First-principles data

[DFT (r2SCAN)] Mg2PtAuGa in C2/c: mean Pt–neighbor distance (10 nearest neighbors) = 2.770 angstrom, mean Au–neighbor distance (10 nearest neighbors) = 2.785 angstrom
[DFT (r2SCAN)] Mg4Pt3AuGa2 in C2: mean Pt–neighbor distance (10 nearest neighbors) = 2.748 angstrom, mean Au–neighbor distance (10 nearest neighbors) = 2.799 angstrom